Calculated properties

* Mg-Au-Ga compound Mg2Au2Ga (space group P4/mbm): PET-MAD-S 1.6 (machine-learned potential) Hill-averaged shear modulus GH 22.63 GPa, modulus of elasticity (Hill average) 61.90 GPa, energy relative to the Immm phase 9.91 meV atom⁻¹, Poisson's ratio νH in the Hill approximation 0.368, vL (polycrystal) 3.455 km/s, transverse elastic wave velocity in the polycrystal 1.579 km/s
* scandium indium oxide Sc2InO (space group R-3m): MS1 average DOS within approximately ±0.2 eV of the Fermi level 0.311 states/eV per atom, mean magnitude of the group velocity on the Fermi surface 4.988 10⁵ m/s
* vanadium platinum sulfide VPt2S6 (space group P-3m1): rev-vdW-DF2 wavenumber of the lowest-lying optical phonon at the Brillouin zone centre (negative if imaginary) 31.72 cm-1
* Ir-Cu-Al compound Ir3CuAl4 (space group I4/mmm), I4/mmm atomic arrangement with 50% mixed pairs: r2SCAN+SOC (remark: doubtful: it includes the strain energy of another functional's geometry) formation energy per atom -0.8 eV atom⁻¹
* Ti4TaC5 (space group I4/m): r2SCAN average DOS within approximately ±0.2 eV of the Fermi level 0.199 states/eV per atom, Hill-averaged shear modulus GH 210.6 GPa, modulus of elasticity (Hill average) 504.8 GPa, elastic constant C11 563.9 GPa, elastic constant C12 137.0 GPa, elastic constant C13 134.8 GPa
* Sn6Se5Te (space group P-3m1): r2SCAN calculated density 6.116 g cm⁻³, ⟨dNN⟩ 3.023 Å, cell length a 4.291 Å, c lattice constant 21.03 Å, average of the 6 shortest interatomic distances from the Sn site 3.035 Å
* Ni-Sn compound Ni5Sn (space group R32), FM spin arrangement: TM average DOS within approximately ±0.4 eV of the Fermi level 1.422 states/eV per atom, spin polarisation of the electronic states near the Fermi level -17.56 %, maximum local spin moment 0.234 Bohr magnetons
* magnesium nickel boride MgNi2B2 (space group I4/mmm): PBEsol+DMFT long-time d-shell moment in the paramagnet (maximum over sites) 0.052 Bohr magnetons, highest instantaneous on-site magnetic moment of the d electrons 1.025 Bohr magnetons, quasiparticle mass enhancement 1/Z 1.163
* strontium ruthenium iron oxide Sr2RuFeO6 (space group C2/m): HSE06 (remark: doubtful: it includes the strain energy of another functional's geometry) formation energy per atom -2.0 eV atom⁻¹
* ordered Al4.5In1.5N (space group P-3m1): MS-B86bl theoretical Eg 0.0 eV
* Mg-Ru-Ag compound Mg4RuAg3 (space group P4/mmm): PET-OMat-S (machine-learned potential) (remark: without LO-TO splitting) maximum zone-center phonon frequency (no LO-TO splitting) 282 cm-1
* Mo3Ni2AgAl15 (space group Cm): HSE06 (remark: doubtful: the cell isn't fully relaxed) theoretical Eg 0.0 eV
* Pt2AgCu3 (space group P4/mmm): PBEsol incompressibility 190 GPa
* Ti5Co4Al (space group P4/mmm): LDA (remark: doubtful: it relaxed to a cell whose proportions differ from the given one's by over 8%) formation energy per atom -0.4 eV atom⁻¹
* copper manganese selenide CuMn2Se4 (space group Fd-3m), moments aligned in the same direction: LDA maximum local spin moment 2.387 Bohr magnetons
* Mn3Si (space group Fm-3m), -0.5% uniaxial strain along [111]: v2-sregTM magnetic moment 0.7 μB/atom